Calculated properties

According to r2SCAN+rVV10, an SnS-type monolayer of GeS (at +4% strain along the zigzag axis with the other axis held, uniform polarization reversal at fixed lattice, s is the path length over all atoms) (remark: not checked against measurements) has an energy at s = 0.21 Å relative to the initial state of 89.1 meV per 4-atom cell, an energy at s = 0.44 Å relative to the initial state of 343.8 meV per 4-atom cell, an energy at s = 0.72 Å relative to the initial state of 537.9 meV per 4-atom cell, an energy at s = 1.21 Å relative to the initial state of 253.9 meV per 4-atom cell and an energy at s = 1.51 Å relative to the initial state of 226.8 meV per 4-atom cell.